Q: What does DD-PBE0 give for a single H substituting for one O in amorphous In–Ga oxide of composition In:Ga = 2:1 (17 potential electron traps sampled, Fermi level at the conduction band bottom) (remark: a learned potential made the glass; not checked against measurements)?
A: The site fraction with stable q = +1 is 100 %.